Computed values

monoclinic MgZnCd$_{2}$O$_{4}$ [Pm] (superlattice with 2/2 periodicity) was studied in MACE-MPA-0 (machine-learned potential), where its formation energy per atom equals -1.63 eV atom⁻¹. Within PBEsol, FePtNi2 [P2/m] is found to have a computed bandgap energy of 0.00 eV.